When monoclinic SiC3 [Cc] is calculated with SCAN (remark: doubtful: it includes the strain energy of another functional's geometry), the alloy formation energy referenced to the Ia-3 phases of silicon and carbon is 64.07 meV atom⁻¹.
When hexagonal CdCaPCl [P-6m2] is calculated with GGA-PBE, the a is 4.635 Å, the unit-cell edge length c is 5.957 Å, the density ρ is 3.280 g/cm3, the average nearest-neighbour interatomic distance is 2.676 Å and the P–neighbour distance averaged over the 5 closest atoms is 2.797 Å.
When tetragonal LaLuN2 [P4/mmm] is calculated with rSCAN, the average volume per atom is 16.0 Å³/atom.
When the (010) face of orthorhombic MnNiP [Pnma] (d_slab = 3.4 Å) is calculated with LDA, the computed energy band gap is 0.00 eV.
We ran MACE-MPA-0 (machine-learned potential) on tetragonal MgO [P42/mnm] and found that its formation energy from the elements is -2.74 eV per atom. Experimentally, MgO (periclase, Fm-3m) has a formation enthalpy of -601.2 kJ/mol (298 K).
We ran rev-vdW-DF2 on trigonal ordered WS0.5SeTe0.5 [P3m1] and found that its computed width of the largest electronic gap close to EF is 0.624 eV and its computed HOMO-LUMO gap is 0.624 eV.
We ran PET-OMat-S (machine-learned potential) on orthorhombic ScSnSbTe4 [F222] and found that its average volume per atom is 32.8 Å³/atom.
We ran GGA-PBEsol on the (110) face of chalcopyrite CdSnAs2 [I-42d] (d_slab = 8.6 Å) and found that its ionisation energy is 4.94 eV.
When rhombohedral ordered PdTe1.25S0.75 [R3] is calculated with GGA-PBE, the average DOS within approximately ±0.4 eV of the Fermi level is 0.565 states/eV per atom.
When TeSeO6 [P21/c] is calculated with GGA-PBEsol, the electron band mass is 0.66 m_e.
We ran GGA-PBE on half-Heusler MgPtSb [F-43m] and found that its a is 6.349 Å. In the lab, MgPtSb (F-43m) shows a = 6.263 Å (filled zincblende type).
We ran r²SCAN on the (10-10) face of wurtzite GaP [P63mc] (d_slab = 16.6 Å) and found that its electron affinity (EA) is 3.77 eV. When GaP (F-43m) is measured, the electron affinity is 4 eV (300 K).